Simulation summary

r2SCAN with HSE06 band edges run on HfZrO4 [P21], Li on Zr's site, an ordered alloy (remark: a further charge may be stable) finished: highest thermodynamically stable charge state = 2 e, minimum stable charge state = -3 e
DD-RSH-CAM run on cubic ordered Mg₀.₂₅Zn₀.₇₅Se [P4̄3m], carbon substitutional on magnesium, chemically ordered alloy finished: highest thermodynamically stable charge state = 2 e, minimum stable charge state = -2 e
DD-RSH-CAM run on rock-salt PbSe [Fm3̄m], silver substitutional on lead (remark: this method missed its lab check) finished: highest thermodynamically stable charge state = 0.00 e, minimum stable charge state = -1 e
HSE06 hybrid DFT run on Al2SbAs [P-4m2], Cl on Sb's site, an ordered alloy (remark: a further charge may be stable) finished: highest thermodynamically stable charge state = 2 e, minimum stable charge state = 0.00 e
r2SCAN with HSE06 band edges run on luzonite Ga₀.₇₅Al₀.₂₅As, ruthenium at an interstitial site, chemically ordered alloy (remark: a lower state may be missing) finished: highest thermodynamically stable charge state = 2 e, minimum stable charge state = 0.00 e
DD-RSH-CAM run on beta-Si₃N₄, tantalum substitutional on silicon (remark: this method missed its lab check) finished: highest thermodynamically stable charge state = 1 e
r2SCAN with HSE06 band edges run on zinc-blende CdS, bismuth substitutional on sulfur (remark: a further charge may be stable; a charge may not be stable; this method missed its lab check) finished: highest thermodynamically stable charge state = 5 e
DD-RSH-CAM run on tetragonal ordered In₀.₅Al₀.₅P [P4̄m2], bismuth substitutional on phosphorus finished: highest thermodynamically stable charge state = 1 e, minimum stable charge state = 0.00 e
DD-RSH-CAM run on Ga7AlAs8 [F-43m], Fe on Al's site, an ordered alloy (remark: this method missed its lab check) finished: highest thermodynamically stable charge state = 0.00 e, minimum stable charge state = -1 e
DD-RSH-CAM run on alpha-Ga2O3 [R-3c], Sr on Ga's site (remark: the carriers may be the host's own; a charge may not be stable; a further charge may be stable; this method missed its lab check) finished: highest thermodynamically stable charge state = 3 e
r2SCAN with HSE06 band edges run on tetragonal PbTiO₃ [P4mm], beryllium substitutional on titanium (remark: a further charge may be stable) finished: highest thermodynamically stable charge state = 0.00 e, minimum stable charge state = -2 e
HSE06 hybrid DFT run on orthorhombic MoO₃, tungsten at an interstitial site (remark: a lower state may be missing; a further charge may be stable; this method missed its lab check) finished: highest thermodynamically stable charge state = 6 e, minimum stable charge state = 0.00 e
r2SCAN with HSE06 band edges run on cubic ordered Ga₀.₇₅Al₀.₂₅P [P4̄3m], gold substitutional on gallium, chemically ordered alloy finished: highest thermodynamically stable charge state = 1 e, minimum stable charge state = -2 e
HSE06 hybrid DFT run on rhombohedral BaTiO₃, nitrogen at an interstitial site (remark: a lower state may be missing; this method missed its lab check) finished: highest thermodynamically stable charge state = 5 e, minimum stable charge state = -1 e
DD-RSH-CAM run on Si2CN4 [Aea2], Ta on C's site (remark: a further charge may be stable; this method missed its lab check) finished: highest thermodynamically stable charge state = 2 e
r2SCAN+rVV10 with HSE06 band edges run on cubic ordered AlSb₀.₇₅As₀.₂₅ [P4̄3m], strontium substitutional on aluminum, chemically ordered alloy (remark: this method missed its lab check) finished: highest thermodynamically stable charge state = 0.00 e, minimum stable charge state = -1 e
DD-RSH-CAM run on 2H-MoSe₂ [P6₃/mmc], vanadium substitutional on molybdenum (remark: this method missed its lab check) finished: highest thermodynamically stable charge state = 0.00 e, minimum stable charge state = -1 e
DD-RSH-CAM run on HfSiO4 [I41/amd], Ag on Hf's site finished: highest thermodynamically stable charge state = 1 e, minimum stable charge state = -3 e
HSE06 hybrid DFT run on rhombohedral LaAlO₃, boron substitutional on oxygen finished: highest thermodynamically stable charge state = 5 e, minimum stable charge state = -3 e
r2SCAN with HSE06 band edges run on cubic ordered Ga₀.₂₅Al₀.₇₅P [P4̄3m], strontium substitutional on gallium, chemically ordered alloy (remark: this method missed its lab check) finished: highest thermodynamically stable charge state = 1 e, minimum stable charge state = -1 e
DD-RSH-CAM run on ScAl7N8 [Cm], Pt on Al's site, an ordered alloy, on the 2a site with 4 N neighbours at a mean 1.91 Å (remark: a charge may not be stable; the carriers may be the host's own) finished: highest thermodynamically stable charge state = 3 e
r2SCAN with HSE06 band edges run on YAG (Y₃Al₅O₁₂), copper substitutional on aluminum, 16a site, CN = 6 (O), d_avg = 1.92 Å (remark: the carriers may be the host's own; a charge may not be stable; this method missed its lab check) finished: highest thermodynamically stable charge state = 2 e
DD-RSH-CAM run on rhombohedral ordered PbZr₀.₅Ti₀.₅O₃ [R3m], nickel substitutional on titanium (remark: this method missed its lab check) finished: highest thermodynamically stable charge state = 2 e, minimum stable charge state = -2 e
HSE06 hybrid DFT run on InAl3P4 [P-43m], Cl on P's site, an ordered alloy (remark: a further charge may be stable) finished: highest thermodynamically stable charge state = 2 e, minimum stable charge state = 0.00 e